## BAl4Sb3As2 [R3m]
SevenNet-0 (machine-learned potential) results
c44: 13.94 GPa
Poisson's ratio from the Hill-averaged bulk and shear moduli: 0.368
empirically predicted hardness H_V: 2.490 GPa
aggregate compressional wave velocity V_P: 4.356 km/s
transverse wave speed c_T in a polycrystalline solid: 1.989 km/s
Debye characteristic temperature from elastic data: 227.5 K

## Ga2SbN2As [P3m1]
PET-MAD-S 1.6 (machine-learned potential) results
c44: 36.94 GPa
Poisson's ratio from the Hill-averaged bulk and shear moduli: 0.368
aggregate compressional wave velocity V_P: 4.498 km/s
transverse wave speed c_T in a polycrystalline solid: 2.057 km/s
Debye characteristic temperature from elastic data: 266.8 K

## silver tin cadmium chloride Ag2SnCdCl6 [R3]
MACE-MPA-0 (machine-learned potential) results
c44: 4.65 GPa
Poisson's ratio from the Hill-averaged bulk and shear moduli: 0.427
aggregate compressional wave velocity V_P: 3.317 km/s
transverse wave speed c_T in a polycrystalline solid: 1.181 km/s
Debye characteristic temperature from elastic data: 133.7 K

## Ca-Mg-La-Ag compound CaMgLaAg [F-43m]
GGA-PBEsol results
c44: 24.74 GPa
orientationally averaged unscreened plasma frequency: 2.917 eV
directionally averaged resistivity–mean free path product: 24.27 10⁻¹⁶ Ω m²
Poisson's ratio from the Hill-averaged bulk and shear moduli: 0.297
aggregate compressional wave velocity V_P: 3.731 km/s
transverse wave speed c_T in a polycrystalline solid: 2.004 km/s

## Ga5Al2P3Sb4 [R3m]
GGA-PBEsol results
c44: 31.41 GPa
Poisson's ratio from the Hill-averaged bulk and shear moduli: 0.257
empirically predicted hardness H_V: 5.433 GPa
aggregate compressional wave velocity V_P: 4.848 km/s
transverse wave speed c_T in a polycrystalline solid: 2.773 km/s
Debye characteristic temperature from elastic data: 314.1 K

## Hf-Ir-Co compound HfIrCo4 [F-43m]
GGA-PBEsol results
c44: 105.8 GPa
largest on-site spin moment: 1.484 μ_B
Poisson's ratio from the Hill-averaged bulk and shear moduli: 0.319
aggregate compressional wave velocity V_P: 5.271 km/s
transverse wave speed c_T in a polycrystalline solid: 2.717 km/s
Debye characteristic temperature from elastic data: 391.7 K

## Li-Y-Au-Al compound LiYAuAl [F-43m]
DFT-LDA results
c44: 59.31 GPa
Poisson's ratio from the Hill-averaged bulk and shear moduli: 0.284
aggregate compressional wave velocity V_P: 4.603 km/s
transverse wave speed c_T in a polycrystalline solid: 2.526 km/s
Debye characteristic temperature from elastic data: 322.5 K

## La-Ca-Al compound La2CaAl [P4/mmm]
GGA-PBEsol results
remark: doubtful: it relaxed to a cell whose proportions differ from the given one's by over 8%
c44: 19.72 GPa
ab-plane unscreened plasma frequency: 3.164 eV
directionally averaged resistivity–mean free path product: 14.62 10⁻¹⁶ Ω m²
ρλ figure of merit for basal-plane transport: 16.17 10⁻¹⁶ Ω m²
ρλ figure of merit for c-axis transport: 12.26 10⁻¹⁶ Ω m²

## Ta-Fe-Pd compound TaFe4Pd [F-43m]
GGA-PBEsol results
c44: 136.4 GPa
largest on-site spin moment: 1.679 μ_B
Poisson's ratio from the Hill-averaged bulk and shear moduli: 0.278
aggregate compressional wave velocity V_P: 5.806 km/s
transverse wave speed c_T in a polycrystalline solid: 3.219 km/s
Debye characteristic temperature from elastic data: 463.3 K

## GaBNAs [P-6m2]
PET-OMAD-S+D3(BJ) (machine-learned potential) results
remark: doubtful: it relaxed to a cell whose proportions differ from the given one's by over 8%
c44: 2.10 GPa
Poisson's ratio from the Hill-averaged bulk and shear moduli: 0.309

## SiBiTe3 [R-3]
PET-OMat-S+D3(BJ) (machine-learned potential) results
c44: 14.16 GPa
Poisson's ratio from the Hill-averaged bulk and shear moduli: 0.273

## Ti-Pt-Ni-Ga compound Ti3Pt2NiGa3 [P-62m]
PET-OMat-S (machine-learned potential) results
c44: 96.55 GPa
Poisson's ratio from the Hill-averaged bulk and shear moduli: 0.297
aggregate compressional wave velocity V_P: 4.936 km/s
transverse wave speed c_T in a polycrystalline solid: 2.651 km/s
Debye characteristic temperature from elastic data: 355.4 K